Calculated properties

formula, symmetry, case, functional, remark, ⁶⁷Zn Fermi contact parameter a [MHz], ⁶⁷Zn anisotropic hyperfine constant b (A∥ = a + 2b) [MHz]
wurtzite ZnO, P6₃mc, "V_Zn-Al_Zn complex, charge 0, spin 1/2, about C1 symmetry, nucleus: Zn with 4 O at 1.93 to 2.01 Å, 2.01 Å from the atom with the most spin", HSE06, the isotropic part lacks core polarization, -17.2, 2.12
InGaZnO₄, P2/m, "N_O-N_O complex, Ga and Zn ordered in rows, charge +3, spin 1/2, on the O site with 2 Ga and 2 Zn at a mean 1.99 Å and the O site with 1 Ga and 3 In at a mean 2.15 Å, about Cs symmetry, nucleus: Zn with 3 O at 1.92 to 1.94 Å, 3.22 Å from the atom with the most spin, mean of 2 alike", DD-PBE0 on HSE06 geometries, the isotropic part lacks core polarization, 3.80, 1.19